One H2O molecule in a-ZrO$_2$ (most favorable site in one cell, center to nearest glass atom 2.1 Å before insertion, shortest contact after insertion 1.40 Å for H–O) was studied in rev-vdW-DF2 on r²SCAN+rVV10 geometries (remark: not checked against measurements; a learned potential made the glass; for the intact gas, which may also react with the glass), where its solution energy E$_{sol}$ (gas-phase reference, negative = bound) equals -0.70 eV.
Within DFT (r2SCAN), B on Si's site next to Sn on Si's site in alpha-quartz SiO2 in P3221 (charge -1) is found to have a Bader charge on a single O atom at 0.8 Å from the defect centre of -1.34 e, a Bader charge on a single O atom at 1.9 Å from the defect centre of -1.60 e, a Bader charge on a single O atom at 2.5 Å from the defect centre of -1.60 e, a Bader charge of one O atom 2.6 Å from the defect center (lower value of the 2 types at that distance) of -1.59 e, a Bader charge on a single O atom at 2.6 Å from the defect centre, the higher of 2 distinct values there of -1.45 e and a Bader charge on a single O atom at 2.9 Å from the defect centre of -1.45 e.
A complex of H at an interstitial site and a N atom occupying an O lattice site (H$_{i}$–N$_{O}$) in β-Ga$_2$O$_3$ in C2/m, #12 (charge +1, spin 1/2, on the O site with 3 Ga at a mean 1.87 Å, about C1 symmetry, nucleus: Ga with 3 O at 1.83 to 1.87 Å and 1 N at 1.89 Å, 1.89 Å from the atom with the most spin) was studied in PBEsol on HSE06 geometries (remark: this charge is never the stable one), where its ⁶⁹Ga quadrupole coupling constant equals 15.4 MHz and its spin density integrated over the atom's Voronoi cell equals 0.000 electrons.
Within RPBE//r²SCAN+rVV10, the etch step (*Si)2SiCl2 + Cl2(g) → (*Si)SiCl3 + *SiCl (Cl2 breaking the Si-Si back bond; once the site has reacted with 1 HCl) on Si(111) with one H on each top Si atom (1.15 nm² slab cell) (remark: not checked against measurements; a ligand bridges two atoms, which the equation doesn't show; other bonds change too) is found to have a reaction energy relative to the separated reactants of -0.12 eV.
Within DFT (r2SCAN), an In atom (neighbours O at 2.08, 2.13, 2.13, 2.15 and 2.35 Å; nearest metal In at 3.19 Å; 2.75 Å from the defect) at an O vacancy (charge +2; the missing O was bonded to 2 In and 2 Zn; nearest metals In at 2.0 Å, Zn at 2.4 Å, In at 2.7 Å, Zn at 2.8 Å and In at 3.4 Å) in amorphous mixed oxide of indium, gallium and zinc in the atomic proportions 4:1:1 (remark: such values missed their lab check, which had only other elements; a learned potential made the glass; includes a lasting rearrangement of the glass) is found to have a ¹¹⁵In NMR quadrupolar coupling parameter C_Q of -209 MHz and an EFG asymmetry parameter η of 0.65.
Os on Al's site in α-Al2O3 in R-3c (net spin 2 μB at charge +3 and 3 μB at charge +2) was studied in HISS (remark: this method missed its lab check), where its (3+/2+) triple donor level above the valence band equals 0.35 eV and its (3+/2+) triple donor level below the conduction band equals 9.09 eV.
Within r²SCAN+rVV10, one triplet O2 molecule in a-Al$_2$SiO$_5$ (remark: not checked against measurements; a learned potential made the glass; the search can miss sites where the gas takes an electron or reacts; in some cells counted from a lower form of the glass) is found to have an E(host + gas) − E(host) − E(free gas) at the most stable site (median of 5 cells) of 0.00 eV and an incorporation energy with zero-point correction at the most stable site (from the free gas, negative if exothermic, median over 5 cells) of 0.05 eV.
A Ni atom occupying a B lattice site (NiB) in cubic BN (1×10^20 uncharged defects per cm³, each with 3 unpaired electrons) was studied in PBEsol (partly with r²SCAN force constants) + T-matrix and Boltzmann transport (remark: the same calculation in r2SCAN missed its lab check; leaves out scattering by the defect's spin or reorientation; from a small supercell, whose images affect the defect strongly), where its lattice thermal conductivity at 300 K with defect scattering from the mass difference only equals 385 W m⁻¹ K⁻¹ and its κ$_{lat}$ at 300 K with the defect modeled as a pure force-constant perturbation equals 524 W m⁻¹ K⁻¹.